Computed values

r2SCAN meta-GGA run on Cu2PdGe in I-4m2 finished: reflectivity at 450 nm = 53 %, reflectivity at 550 nm = 55 %, reflectivity at 633 nm = 59 %, reflectivity at 650 nm = 60 %